First-principles data

We ran vdW-DF2 on the aniline/Cu(110) adsorption system with a clean substrate surface (coverage 0.93 per nm², intact) and found that its shortest bond from adsorbate N to surface Cu is 2.23 Å.